Calculated properties

Compound; Symmetry; Case; Theory; Remark; Result
HfAuCu; P4/nmm, no. 129; in the unit cell of HfPdCu; optB86b-vdW; -; density of states within about 0.2 eV of the Fermi energy 0.462 states/eV per atom
NbWS4; P2/m, no. 10; -; rVV10; -; ΔEf -0.88 eV per atom
CaZnCuGe2; I-4m2, no. 119; -; DFT-PBEsol; -; electron-phonon resistivity at 300 K 12.0 μΩ·cm
Cu7Al; Fm-3m, no. 225; -; DFT-r2SCAN; -; "electron-phonon coupling constant λ 0.181; conduction-electron mean free path at 300 K 24.70 nm"
NiPtBi2; P-3m1, no. 164; -; DFT-r2SCAN; -; "density of states within about 0.2 eV of the Fermi energy 0.536 states/eV per atom; average vF 7.611 10⁵ m/s"
ordered AlAs0.5Sb0.5; P3m1, no. 156; -3.6% biaxial strain in (10-10), no Poisson relaxation; DFT-HSE06; -; theoretical minimum vertical band gap 0.880 eV
Pd4Pt4Ag; I4/mmm, no. 139; -; rev-vdW-DF2; doubtful: it includes the strain energy of another functional's geometry; mixing energy relative to Pt8Ag and Pd8Ag in the I4/mmm structure -17.77 meV atom⁻¹
KZnAs; P-6m2, no. 187; -; MACE-MPA-0 (machine-learned potential); -; ΔEf -0.48 eV per atom
GaAl2P2As; I-4m2, no. 119; under uniaxial strain of +4.5% in the [110] direction, other dimensions fixed; rSCAN; -; "strain energy 17.13 meV atom⁻¹; axial stress under uniaxial loading (tensile positive) 5.728 GPa"
NbS2; R-3m; -1% biaxial strain in the (0001) plane; GFN1-xTB (tight binding); -; volume 15.8 Å³ per atom
SrCaMgAsBi; Cmc21, no. 36; in the unit cell of SrCaMgAsSb; DFT-PBEsol; -; theoretical minimum vertical band gap 0.849 eV
ordered Mo0.5W1.5Ta; Cmm2, no. 35; -; HISS+SOC; -; density of states within about 0.2 eV of the Fermi energy 0.462 states/eV per atom